According to B3LYP-D4/C-PCM, the first transition state in the aqueous cleavage of the Al-P bond of Al(OH)2(H2O)-PH2 (a cluster model of AlP) by OH⁻ (3 further explicit waters, etchant at 1 mol/L, hydrolysis; at this point: Al-P breaks) has a Al-P distance (bond to the leaving group) of 3.498 Å and a magnitude of the imaginary frequency of 90 cm-1.

At the B3LYP-D4/C-PCM level, the intermediate in the aqueous oxidation of the Al-P bond of AlCl2(H2O)-PH2 (a cluster model of AlP) by Br2 (3 further explicit waters, etchant at 1 mol/L, multistep oxidation; at this point: with the bond whole and no new group other than water on the metal after the oxidant has split) shows a Al-P distance (bond to the leaving group) of 2.585 Å.

According to B3LYP-D4/C-PCM, the third TS in the oxidation of the Al-P linkage of Al(OH)2(H2O)-PH2 (cluster model of AlP) by H2O2 in water (3 further explicit waters, etchant at 1 mol/L, multistep oxidation; at this point: 2 H transfers) has a Al-P distance (bond to the leaving group) of 2.829 Å and a magnitude of the imaginary frequency of 1111 cm-1.